Crystal	Symmetry	System	Theory	Remark	Result	measured
La2RuCuSb4	P-4m2	-	PET-OMat-S (machine-learned potential)	-	elastic tensor component C44 13.80 GPa	-
Cd4Be2S3Se3	P3m1	-	MACE-MPA-0 (machine-learned potential)	-	elastic tensor component C44 16.46 GPa; VRH Poisson's ratio 0.358; longitudinal sound velocity vl (polycrystalline) 4.096 km s⁻¹; transverse sound velocity vt of the polycrystalline aggregate 1.927 km s⁻¹; θD^el 224.4 K	-
CuZnO2	R3m	-	MACE-MPA-0 (machine-learned potential)	-	elastic tensor component C44 15.53 GPa	-
ScBi	Fm-3m	on the lattice of ScSb	PBEsol	-	elastic tensor component C44 21.86 GPa; VRH Poisson's ratio 0.304; longitudinal sound velocity vl (polycrystalline) 4.072 km s⁻¹; transverse sound velocity vt of the polycrystalline aggregate 2.160 km s⁻¹; θD^el 247.2 K	-
HfZrAu2Al2	P-62m	-	PET-OMat-S (machine-learned potential)	-	elastic tensor component C44 86.34 GPa; VRH Poisson's ratio 0.307; longitudinal sound velocity vl (polycrystalline) 4.404 km s⁻¹; transverse sound velocity vt of the polycrystalline aggregate 2.325 km s⁻¹; θD^el 292.0 K	-
Fe	Fm-3m	-	r2SCAN	doubtful	elastic tensor component C44 275.6 GPa; VRH Poisson's ratio 0.251; longitudinal sound velocity vl (polycrystalline) 7.831 km s⁻¹; transverse sound velocity vt of the polycrystalline aggregate 4.517 km s⁻¹; θD^el 694.9 K	Fe (Im-3m): longitudinal speed of sound = 5950 m/s (298 K, electrolytic iron); Fe (phase not stated): transverse speed of sound = 3240 m/s, or 3.24 km/s (polycrystal, 293 K, isotropic, unbounded solid); Fe (α, Im-3m): Debye temperature = 470 K (bulk); Fe (α, bcc, Im-3m): Poisson's ratio = 0.28
HgCdS2	P63mc	-	Stillinger-Weber (force field)	-	elastic tensor component C44 29.37 GPa; VRH Poisson's ratio 0.286; longitudinal sound velocity vl (polycrystalline) 4.149 km s⁻¹; transverse sound velocity vt of the polycrystalline aggregate 2.272 km s⁻¹; θD^el 258.0 K	-
InAlPAs	P3m1	-	PET-MAD-S 1.6+D3(BJ) (machine-learned potential)	-	elastic tensor component C44 27.36 GPa; VRH Poisson's ratio 0.291; HV (empirical estimate) 5.005 GPa; longitudinal sound velocity vl (polycrystalline) 5.119 km s⁻¹; transverse sound velocity vt of the polycrystalline aggregate 2.778 km s⁻¹; θD^el 320.2 K	-
MgHfSb2	R-3m	-	PET-OMAD-S (machine-learned potential)	-	elastic tensor component C44 30.49 GPa; VRH Poisson's ratio 0.353; longitudinal sound velocity vl (polycrystalline) 3.484 km s⁻¹; transverse sound velocity vt of the polycrystalline aggregate 1.661 km s⁻¹; θD^el 190.8 K	-
Na3As	P6_3/mmc	-	CHGNet 0.3.0 (machine-learned potential)	-	elastic tensor component C44 4.34 GPa; VRH Poisson's ratio 0.359; longitudinal sound velocity vl (polycrystalline) 3.292 km s⁻¹; transverse sound velocity vt of the polycrystalline aggregate 1.544 km s⁻¹; θD^el 175.5 K	-
InGaAl2O6	R3	-	SevenNet-0 (machine-learned potential)	-	elastic tensor component C44 65.09 GPa; VRH Poisson's ratio 0.309; longitudinal sound velocity vl (polycrystalline) 7.294 km s⁻¹; transverse sound velocity vt of the polycrystalline aggregate 3.835 km s⁻¹; θD^el 590.2 K	-
Pd	Fm-3m	-	r2SCAN	-	elastic tensor component C44 59.84 GPa	C44 = 72 GPa (cubic, single crystal, 298 K, adiabatic)
L12 NbZn3	-	-	WC	-	elastic tensor component C44 99.45 GPa; VRH Poisson's ratio 0.258; longitudinal sound velocity vl (polycrystalline) 5.483 km s⁻¹; transverse sound velocity vt of the polycrystalline aggregate 3.134 km s⁻¹; θD^el 424.0 K	-
Sc2TiS4Cl2	I4/mmm	-	PET-OMat-S (machine-learned potential)	-	elastic tensor component C44 10.70 GPa; VRH Poisson's ratio 0.282; longitudinal sound velocity vl (polycrystalline) 5.780 km s⁻¹; transverse sound velocity vt of the polycrystalline aggregate 3.183 km s⁻¹; θD^el 344.2 K	-
In3As2Sb	I-4m2	-	r2SCAN	-	elastic tensor component C44 32.24 GPa; VRH Poisson's ratio 0.290; HV (empirical estimate) 3.833 GPa; longitudinal sound velocity vl (polycrystalline) 3.929 km s⁻¹; transverse sound velocity vt of the polycrystalline aggregate 2.137 km s⁻¹; θD^el 226.7 K	-
Li2BiCl5	I4/m	-	SevenNet-l3i5+D3(BJ) (machine-learned potential)	-	elastic tensor component C44 5.00 GPa; VRH Poisson's ratio 0.296; longitudinal sound velocity vl (polycrystalline) 3.203 km s⁻¹; transverse sound velocity vt of the polycrystalline aggregate 1.724 km s⁻¹; θD^el 198.9 K	-